Simulation summary

Task: estimate the r2SCAN result for V2CoSn (#71) (fixed V2CoGa cell).
Answer: DOS within ~0.2 eV of EF 0.705 states/eV per atom and average band velocity magnitude at EF 3.190 10⁵ m/s

Q: What does HSE06 give for MnCo4In3 (#166) (under biaxial strain of +1.5% in the (0001) plane)?
A: The DOS within ~0.2 eV of EF is 0.521 states/eV per atom, the spin polarisation of the electronic states near the Fermi level is -55.99 % and the maximum local spin moment is 3.911 μ_B.

Q: What does OFR2 give for Sr2Cu2SnGe3 (#38)?
A: The DOS within ~0.2 eV of EF is 0.348 states/eV per atom.

Q: What does r2SCAN give for Al4NAs3 (#25)?
A: The DOS within ~0.2 eV of EF is 0.021 states/eV per atom.

Q: What does PBEsol give for CeZnIn (#194) (+2.25% (11-20) biaxial strain, out-of-plane dimension fixed) (remark: doubtful)?
A: The DOS within ~0.2 eV of EF is 2.462 states/eV per atom and the elastic strain energy is 9.770 meV/atom.

Task: estimate the rev-vdW-DF2 result for Sn2GeTe6 (#148) (remark: doubtful).
Answer: DOS within ~0.2 eV of EF 0.553 states/eV per atom

Q: What does PBEsol give for LiSmPd2P2 (#164) (uniaxial strain ∥ [1-100]: +2.4%)?
A: The DOS within ~0.2 eV of EF is 1.692 states/eV per atom, the spin polarisation of the electronic states near the Fermi level is 71.37 %, the maximum local spin moment is 5.316 μ_B, the elastic strain energy is 3.024 meV/atom and the σ (uniaxial, tension positive) is 2.517 GPa.

Q: What does HSE06 give for CoZr4N5 (#87) (remark: not the ground state)?
A: The DOS within ~0.2 eV of EF is 0.157 states/eV per atom, the spin polarisation of the electronic states near the Fermi level is 11.83 % and the maximum local spin moment is 2.151 μ_B.

Q: What does r2SCAN give for NiAuPd3In (P-6m2) (remark: doubtful: the average over energy may be far from the value at the Fermi level itself, and can even change the other way)?
A: The DOS within ~0.2 eV of EF is 0.415 states/eV per atom.

Task: estimate the r2SCAN+D3(BJ) result for NbPtS4 (#10).
Answer: DOS within ~0.2 eV of EF 0.582 states/eV per atom

Task: estimate the PBEsol result for PdPt2BiTe (#11) (remark: doubtful: the cells may differ in a second way, such as a distortion that only some of them made, so their differences needn't come from the stated change).
Answer: DOS within ~0.2 eV of EF 0.547 states/eV per atom

Q: What does HSE06 give for V2TaGe6 (#21)?
A: The DOS within ~0.2 eV of EF is 0.354 states/eV per atom.

Task: estimate the WC result for Y2CoWO6 (R-3) (on the lattice of Y2CoCrO6).
Answer: DOS within ~0.2 eV of EF 0.633 states/eV per atom, spin polarisation of the electronic states near the Fermi level -19.71 % and maximum local spin moment 1.741 μ_B

Task: estimate the r2SCAN+rVV10 result for LaFe2Zn2C (#123) (remark: doubtful: the run may have ended in a false, metastable or unconverged electronic or spin state).
Answer: DOS within ~0.2 eV of EF 0.611 states/eV per atom, spin polarisation of the electronic states near the Fermi level -36.29 % and maximum local spin moment 2.443 μ_B

Task: estimate the PBEsol result for YWF6 (#225) (under biaxial strain of +0.5% in the (001) plane).
Answer: DOS within ~0.2 eV of EF 1.596 states/eV per atom, elastic strain energy 0.516 meV/atom and ⟨σ∥⟩ (tension positive) 1.267 GPa

Task: estimate the PBEsol result for Ca5In4Sn (#123).
Answer: DOS within ~0.2 eV of EF 0.479 states/eV per atom

Task: estimate the r2SCAN result for Li4IrAuIn2 (#187) (fixed Mg4IrAuIn2 cell) (remark: doubtful).
Answer: DOS within ~0.2 eV of EF 0.487 states/eV per atom

Task: estimate the rev-vdW-DF2 result for SnGeS3 (#162).
Answer: DOS within ~0.2 eV of EF 0.462 states/eV per atom, G_VRH 14.74 GPa, Young's modulus E in the Hill approximation 38.17 GPa, C11 78.24 GPa, C12 30.66 GPa and C13 12.81 GPa

Q: What does LDA give for In (I4/mmm)?
A: The DOS within ~0.2 eV of EF is 0.414 states/eV per atom and the average band velocity magnitude at EF is 15.70 10⁵ m/s.

Task: estimate the r2SCAN-L result for Pd3TeSe5 (#146).
Answer: DOS within ~0.2 eV of EF 0.422 states/eV per atom

Task: estimate the r2SCAN result for Re5Fe3 (#65) (fixed Mn5Fe3 cell) (remark: doubtful: it relaxed to a cell whose proportions differ from the given one's by over 8%).
Answer: DOS within ~0.2 eV of EF 0.882 states/eV per atom

Q: What does vdW-DF give for La2Pd4GaAl3 (#115) (uniaxial strain ∥ [001]: -3.6%) (remark: doubtful)?
A: The DOS within ~0.2 eV of EF is 0.600 states/eV per atom.

Q: What does r2SCAN-L give for Sr6AlInO2 (#225) (+1.5% (001) biaxial strain, out-of-plane dimension fixed)?
A: The DOS within ~0.2 eV of EF is 0.889 states/eV per atom.

Q: What does PBEsol+U give for CaSrV2O6 (#121) (P = 4 GPa)?
A: The DOS within ~0.2 eV of EF is 0.329 states/eV per atom.